DFT results

Mo₃P in I4̄2m; DFT (r2SCAN); formation energy: -0.4 eV/atom
RaGe₇N₁₀ in Pc; DFT (r2SCAN); formation energy: -0.3 eV/atom
FeSi₄P₄ in P1; DFT (r2SCAN); formation energy: -0.3 eV/atom
chalcopyrite CuAlTe₂; HSE06+D3; formation energy: -0.4 eV/atom
Cs₆ReAs₄ in P6₃mc; r2SCAN+rVV10; formation energy: -0.5 eV/atom
Ho₃TlN in Pm3̄m; DFT (r2SCAN); formation energy: -1.1 eV/atom
Cu₃Ta₂O₈ in P1̄; r2SCAN+U; formation energy: -2.1 eV/atom
Zn2GeS4 in I-42m; HSEsol; formation energy: -0.7 eV/atom
BaGe₂O₅ in Cmce; DFT (r2SCAN); formation energy: -2.2 eV/atom
Sr4BiAsO in I4mm; DFT (r2SCAN); formation energy: -1.8 eV/atom
NiTi₃S₆ in R3̄; DFT (r2SCAN); formation energy: -1.4 eV/atom
Hg₂CdTe₃ in Imm2; HSE06+D3; formation energy: -0.3 eV/atom